Calculated properties

With DFT-r2SCAN, we obtain for a neutral O vacancy in BiZrO4 (P-1) a net magnetic moment of the vacancy supercell relative to the pristine supercell of 0.00 μ_B.
Calculations on Pd2Sb (Cmc2_1) with DFT (LDA) yield a magnetization M of 0.0 Bohr magnetons per atom.
Calculations on Ba2Y2O5 (C2/m) with DD-RSH-CAM with spin-orbit coupling yield an offset of the lowest direct gap above the band gap calculated with DD-RSH-CAM of 0.18 eV.
Calculations on a neutral V_Na center in NaAuTe (P6_3/mmc) with DFT-r2SCAN yield a net magnetic moment of the vacancy supercell relative to the pristine supercell of 0.00 μ_B.
With HSE06, as a correction to r2SCAN+rVV10, we obtain for the (101) GaAl2N3 surface (Cm) a HSE06 depth of the valence band maximum below the vacuum level of 6.57 eV and a HSE06 electron affinity of the most stable surface of 1.85 eV.
Calculations on NbMo2O6 (P42nm) with r2SCAN+U+rVV10 yield a ρ of 5.98 g/cc and an energy above the lowest-energy combination of other phases of 11 meV/atom.
Calculations on Sn3Te4 (R-3m) with r2SCANh yield a ΔH_f of -0.2 eV/atom.
With DFT-HSE06, we obtain for Ca2YSbO6 (R-3) a calculated band gap E_g of 5.8 eV.
Calculations on the (130) surface of Hf3Cu2Ge3 (Cmcm) with DFT-r2SCAN (remark: on (130), next to Hf) yield an energy barrier for H2O dissociation from the molecularly adsorbed state (r²SCAN) of 0.30 eV, an E_ads(dissociated H2O, adjacent fragments, r2SCAN) of -2.85 eV and a transition-state energy E_TS for dissociative adsorption of H2O (r²SCAN) of -0.703 eV.
Experimentally, AlAs (F-43m) has a band gap of 2.17 eV (298 K) and a smallest direct gap of 3.13 eV (Γ point). Calculations on zincblende aluminum arsenide with QSGW with the vertex yield a fundamental gap from vertex-corrected quasiparticle self-consistent GW of 2.54 eV and a smallest direct gap in vertex-corrected quasiparticle self-consistent GW of 3.21 eV.
With vdW-DF3-opt2, we obtain for a (111)-oriented surface of strontium (Sr) (Fm-3m) a surface energy σ of 0.4 J m-2.
Calculations on the (112) surface of LaRhIn5 (P4/mmm) with RPBE yield a RPBE E_ads(N2, molecular) of -0.19 eV.
Calculations on Ca16Mg7MnBi16 (P1) with r2SCAN+rVV10 yield a ΔH_f of -0.9 eV/atom.
With r2SCAN+rVV10, we obtain for a neutral V_Sr center in Sr8As5Br (I-4) (Sr-rich) a formation energy of 3.7 eV.
With DFT-r2SCAN, we obtain for the (01-12) hR24-tungsten triboride surface a surface energy σ of 3.0 J m-2.
Calculations on La2Rh3Al5 (Ibam) with DFT-r2SCAN yield a ρ of 6.27 g/cc, an energy above the lowest-energy combination of other phases of 59 meV/atom, an E_coh of 5.06 eV/atom and a density of states at the Fermi level of 0.54 per eV per atom.
Calculations on BiTiNbO6 (Pna2_1) with r2SCAN+U yield a ΔH_f of -2.7 eV/atom.
Calculations on cubic double perovskite strontium aluminum tantalate with DFT-r2SCAN yield a hydrogenic donor ionization energy E_D of 54.8 meV, a donor Bohr radius of 5.5 Å and a static dielectric constant for point-charge screening of 23.3.
Calculations on MnV2O5 (Cmcm) with r2SCAN+rVV10 yield a ρ of 4.40 g/cc, an energy above the lowest-energy combination of other phases of 31 meV/atom and an E_coh of 5.97 eV/atom.
With r2SCAN+rVV10, we obtain for the (011) olivine-type calcium thiosilicate surface a surface energy σ of 0.7 J m-2.
Calculations on the (01-15) surface of Pb3SnTe4 (R-3m) with r2SCAN+rVV10 yield a surface energy σ of 0.4 J m-2.
Calculations on Ti3NbC4 (Cmmm) with DFT-r2SCAN (remark: 100% if the elements aren't told apart) yield a surface area fraction of the dominant form on the equilibrium crystal shape of 67 %.
With r2SCANh, we obtain for Ag16Be7NiGe8S32 (C2) (remark: the magnetic order is undecided) a max. atomic moment of 1.50 μ_B and a net magnetization of 0.02 T.
With r2SCAN+rVV10, we obtain for the (101) surface of AgTe2 (C2/m) a WF of 4.7 eV.
Calculations on the (110) CaSc4Au5 surface (P4/mmm) (slab: large) with DFT-r2SCAN yield a r2SCAN-calculated hydrogen adsorption energy ΔE_H of -0.711 eV.
Calculations on Ba16BiP7O24N8 (Cm) with r2SCANh yield a mean atomic volume of 16 Å^3/atom.
With r2SCAN+U, we obtain for Ca3Fe2Si4O14 (C2/c) a bulk modulus of 103 GPa.
Calculations on Sn2Sb2Te5 (P-3m1) with DFT-r2SCAN yield a G-modulus of 17 GPa and an elastic modulus (E) of 42 GPa.
With DFT-r2SCAN, we obtain for Si in dilute solid solution in ZrTiC2 (R-3m) an E_sol(Si_C) of 1.74 eV, an enthalpy of solution of Si substituting for C at the solubility limit of 2.63 eV and a misfit volume of substitutional silicon on the carbon sublattice of 11.3 Å^3.
Calculations on CdTi4N3 (P6_3/mmc) with DFT-r2SCAN yield an electrical resistivity due to phonon scattering at 300 K in the direction of highest conductivity, calculated with r²SCAN of 40.78 uOhm cm, a ρ_max/ρ_min over crystal directions in r2SCAN of 1.75, a r2SCAN electron-phonon resistivity at 77 K in the Ziman approximation of 4.15 uOhm cm, a phonon-limited (1/ρ)(dρ/dT) at T = 300 K from r2SCAN of 0.428 % per K, a Drude momentum relaxation time at T = 300 K calculated with r²SCAN of 10.5 fs and a Drude plasma frequency calculated with r2SCAN of 3.12 eV.
With DFT-HSE06, we obtain for AlThSbO6 (P312) a mean atomic volume of 12 Å^3/atom.
With DFT-r2SCAN, we obtain for a neutral V_N center in TiNbN2 (P6_3/mmc) (N-rich) a formation energy of 2.5 eV.